Simulation summary

With rev-vdW-DF2, we obtain for Ge4SSeTe2 (R3m) an elastic constant C13 of 23.68 GPa, an elastic constant C33 of 40.10 GPa, an elastic constant C44 of 26.09 GPa, a Poisson's ratio (Hill average) of 0.258, a longitudinal speed of sound in a polycrystal of 3.551 km/s and a transverse speed of sound in a polycrystal of 2.028 km/s.
With mBEEF, we obtain for BiInCdMg (Pmmm) (uniaxial strain ε = -1.6% along [001]) a calculated band gap of 0.0 eV.
With HSE06, we obtain for Pd2AuMg (P4/mmm) a lowest optical phonon at the zone centre (negative if imaginary) of 99.28 cm⁻¹.
Calculations on Al2S3 (C2/m) with r2SCAN+D3(BJ) yield a lowest optical phonon at the zone centre (negative if imaginary) of 72.60 cm⁻¹.
With vdW-DF3-opt1, we obtain for InScY2N4 (P4/mmm) a lowest optical phonon at the zone centre (negative if imaginary) of -157.4 cm⁻¹.
With HSE03, we obtain for L12 trinickel silicide (uniaxial strain ε = -1% along [110]) a lowest optical phonon at the zone centre (negative if imaginary) of 203.8 cm⁻¹.
Calculations on Zn3CdO4 (Amm2) with SevenNet-0 (machine-learned potential) yield a bulk modulus of 112 GPa.
With GFN1-xTB (tight binding), we obtain for Pb4SSe2Te (P4/mmm) a bulk modulus of 99 GPa.